First-principles data

Formula & Symmetry & Case & Functional & Result \\
\hline
Sr8Au2In & C2/m & - & DFT (r2SCAN) & mean net atomic charge of Sr from Bader analysis 1.03 e; mean net atomic charge of Au from Bader analysis -2.74 e; mean net atomic charge of In from Bader analysis -2.77 e \\
Zn₄PtPd₅ & P4/mmm, No. 123 & - & DFT (r2SCAN) & density of states at the Fermi level 0.30 per eV per atom \\
Mn3Pt & Pmmn & - & DFT (r2SCAN) & magnetic moment per atom 0.00 μ_B/atom \\
NbUNa₂O₆ & P4mm, No. 99 & - & r2SCAN+U & V/N 14.2 Å³ per atom \\
NpTl₃K₂O₆ & C2/m, No. 12 & 237Np Mössbauer spectroscopy & DFT (r2SCAN) & δ(Np) relative to NpAl₂ -81 mm/s; eQV_zz(Np) -65.11 mm/s; Vzz at the Np nucleus -33.3 ×10²¹ V/m²; EFG asymmetry parameter η at the Np site 0.10 \\
Mg5Au2In4 & Pbam & - & DFT (r2SCAN) & mean net atomic charge of Mg from Bader analysis 1.54 e; mean net atomic charge of Au from Bader analysis -2.01 e; mean net atomic charge of In from Bader analysis -0.92 e \\
V₄Zr₉S & Cmcm, No. 63 & - & DFT (r2SCAN) & magnetic moment per atom 0.00 μ_B/atom \\
Y3AgIn3Ge2 & P-62m & - & DFT (r2SCAN) & nearest-neighbour Ag–In distance 2.84 Å; nearest-neighbour In–Ge distance 2.84 Å; nearest-neighbour Y–Ag distance 3.04 Å \\